DFT results

With an NMR calculation (GIPAW in r2SCAN-L, calibrated on measured shifts), we obtain for CoC6N6H3 in P-31m, trigonal a mean shift of ¹³C of 139.4 ppm.